DFT results

FeO (I4/mmm)
functional: PBEsol+DMFT at 600 K
proportion of states on the magnetic ions at that gap's poorer edge: 0.0 %